InAlP2 (Pmc21, No. 26), neutral missing Al atom, 32-atom supercell, referenced to the pure elements by r2SCAN+rVV10 => E_form 5.63 eV
FeSi-type ruthenium monosilicide (P213, No. 198), neutral missing Si atom, supercell size: 32 atoms, chemical potential limit: Si-rich by DFT (LDA) => E_form 3.24 eV
Bi3SbS6, neutral Bi vacancy (site 3 of 3) in a sheet, 30-atom cell, from the pure elements by DFT-PBE => E_form 2.80 eV
TaNb3Se8 (P2/m, No. 10), neutral missing Se atom (site 4 of 4), 24-atom supercell, referenced to the pure elements by r2SCAN+D3(BJ) => E_form 2.96 eV
NbSeTe (P-6m2, No. 187), neutral Se-on-Te antisite, 24-atom supercell, referenced to the pure elements by MACE-MPA-0 (machine-learned potential) (remark: doubtful: it includes the strain energy of another functional's geometry) => E_form -0.80 eV
GaAlO3 (R-3, No. 148), neutral Al-on-Ga antisite, 40-atom supercell, referenced to the pure elements by DFT-PBEsol => E_form -2.90 eV
ZrCl3 (P63/mcm), neutral O interstitial, 24-atom cell, Zr-rich by MACE-MPA-0 (machine-learned potential) (remark: doubtful: it includes the strain energy of another functional's geometry) => E_form -2.72 eV
WMoC (I-4m2, No. 119), neutral missing W atom, 30-atom supercell, referenced to the pure elements by DFT-r2SCAN => E_form 3.17 eV
Li2ClI (R-3m), neutral I-on-Cl antisite, 28-atom cell, from the pure elements by RPBE (remark: doubtful: it includes the strain energy of another functional's geometry) => E_form 1.29 eV
rock-salt strontium telluride (Fm-3m, No. 225), neutral missing Sr atom, supercell size: 32 atoms, chemical potential limit: Te-rich by DFT-PBE (remark: doubtful) => E_form 2.14 eV
vacancy-ordered double perovskite cesium hexabromoplatinate, neutral missing Br atom, 36-atom supercell, referenced to the pure elements by SCAN (remark: doubtful: it includes the strain energy of another functional's geometry) => E_form 1.62 eV
zinc-blende AlP (F-43m), neutral P-on-Al antisite, 54-atom cell, P-rich by DFT-PBE (remark: doubtful: it includes the strain energy of another functional's geometry) => E_form 1.69 eV
rutile (titania), neutral missing Ti atom, supercell size: 24 atoms, chemical potential limit: O-rich by DFT-PBE => E_form 5.29 eV
YCoGa5 (P4/mmm, No. 123), neutral Co self-interstitial, 28-atom supercell, referenced to the pure elements by DFT (LDA) (remark: doubtful: it includes the strain energy of another functional's geometry) => E_form 0.37 eV
molybdenum mononitride (MoN) (P63/mmc, No. 194), neutral missing Mo atom (site 2 of 2), supercell size: 32 atoms, chemical potential limit: Mo-rich by DFT-PBEsol => E_form 0.41 eV
CdHg4S5 (I-4m2, No. 119), neutral missing S atom (site 3 of 3), 30-atom supercell, referenced to the pure elements by DFT (LDA) (remark: doubtful: it includes the strain energy of another functional's geometry) => E_form 3.40 eV